DFT results

PW6B95-D3(BJ)//ωB97X-D3(BJ) run on gas-phase reaction HfCp2Cl2 + SiF(OH)(OSiH3)2 → Hf(OSiF(OSiH3)2)CpCl2 + CpH, second reactant: a molecular model of a silanol beside a fluoride; surface modeled: silica (remark: not checked against measurements) finished: activation enthalpy at 298 K (from separated reactants, singlet path) = 40.5 kJ/mol
CCSD(T)//PBE0-D3(BJ) run on gas-phase reaction Si3H8 + H2O → SiH2(SiH3)(OH) + SiH4 (remark: not checked against measurements; the barrier from the reactants' complex may be much higher) finished: activation enthalpy at 298 K (one step, from separated reactants) = 170.8 kJ/mol